Computed values

compound	space group	case	method	remark	resistivity at 300 K [μΩ cm]
Ti$_2$P	P$\bar{6}$2m	-	r2SCAN meta-GGA	-	170.4
Hf$_3$TaN$_4$	P$\bar{6}$m2	-	DFT (PBEsol)	-	25.2
ZrIrRhNi	Pmmm	-	DFT (PBEsol)	-	14.4
SrCa$_2$Ga	P4/mmm	-	DFT (PBEsol)	-	34.9
Sr$_2$CuSi	Amm2	-	r2SCAN meta-GGA	-	49.6
BaPdNiSi	R3m	on the lattice of BaPdNiGa	DFT (PBEsol)	-	20.5
HfZrMoN$_3$	P6$_3$mc	-	r2SCAN meta-GGA	doubtful	167.5
ZrNiGe	P4/nmm	-	DFT (PBEsol)	-	34.4
La$_2$PSe	P4/mmm	on the lattice of La2AsSe	r2SCAN meta-GGA	-	21.7
TiTaW$_6$	Amm2	-	DFT (PBEsol)	-	5.1
MgAg$_5$	P$\bar{6}$2m	-	DFT (PBEsol)	-	3.0
Ta$_5$TiN$_6$	Imm2	-	r2SCAN meta-GGA	-	18.8
Ta$_4$AlSi	I422	-	r2SCAN meta-GGA	-	43.2
platinum monogermanide	P4/nmm	-	DFT (PBEsol)	-	11.2
NiCu$_2$Zn	P4/mmm	-	r2SCAN meta-GGA	-	4.0
Mo$_2$Ru$_3$Ag$_3$	Amm2	-	r2SCAN meta-GGA	-	79.0